MgTiTe [P3] / r2SCAN+rVV10 / maximum local magnetic moment 1.13 Bohr magnetons / volume magnetization μ0M 0.01 T / absolute spin polarisation at the Fermi level 35 % / energy by which FM order is favored over the best competing order -64 meV per magnetic atom
YFeAsO6 [P1] / r2SCAN+U+rVV10 / maximum local magnetic moment 3.85 Bohr magnetons / volume magnetization μ0M 0.00 T / energy by which FM order is favored over the best competing order -251 meV per magnetic atom
Fe₅Ni₅Si₆ [Amm2] / r²SCAN / maximum local magnetic moment 2.40 Bohr magnetons / volume magnetization μ0M 0.00 T / absolute spin polarisation at the Fermi level 0.00 % / energy by which FM order is favored over the best competing order -37 meV per magnetic atom
GaO₃Ti [Cmcm] / r2SCAN+U / maximum local magnetic moment 0.74 Bohr magnetons / volume magnetization μ0M 0.00 T
Ca3NbO5 [P63/mmc] / r²SCAN (remark: the magnetic order is undecided) / maximum local magnetic moment 0.40 Bohr magnetons / volume magnetization μ0M 0.00 T / absolute spin polarisation at the Fermi level 0.00 % / energy by which FM order is favored over the best competing order -2 meV per magnetic atom
NbNiO₅Y [P1̄] / r2SCAN+U (remark: the magnetic order is undecided) / maximum local magnetic moment 1.67 Bohr magnetons / volume magnetization μ0M 0.12 T / energy by which FM order is favored over the best competing order -28 meV per magnetic atom
CrO₃PtZn [R3̄m] / r2SCAN+U (remark: the magnetic order is undecided) / maximum local magnetic moment 2.49 Bohr magnetons / volume magnetization μ0M 0.50 T / absolute spin polarisation at the Fermi level 2 % / energy by which FM order is favored over the best competing order 0.0 meV per magnetic atom
NbS₄V [Pmma] / r2SCAN+rVV10 (remark: the magnetic order is undecided) / maximum local magnetic moment 1.06 Bohr magnetons / volume magnetization μ0M 0.18 T / absolute spin polarisation at the Fermi level 61 % / energy by which FM order is favored over the best competing order -1 meV per magnetic atom